First-principles data

HISS run on wurtzite ZnO [P63mc], N on O's site next to interstitial H, net spin 1 μB at charge +1 and 0 μB at charge 0, in a metastable form at charge +1 (remark: the carrier changes its orbital on the way; one vibration describes it poorly; from an extrapolated curve; such barriers missed their lab check, and real ones can be far lower) finished: classical thermal barrier for hole capture from the 1D configuration-coordinate model, starting charge state 0 = 0.04 eV
optB88-vdW//rev-vdW-DF2 run on the reaction SiH3Cl* → SiH3* + Cl* on Si-terminated PtSi(011) (axes b < a < c) precovered with 6.3 Cl per nm², 1.58 nm² cell (remark: not checked against measurements; the layer rearranges into a higher form than its reference, and a lower one may exist; the surface itself rearranges) finished: reaction energy relative to isolated adsorbed species, without coadsorbate interactions = 0.53 eV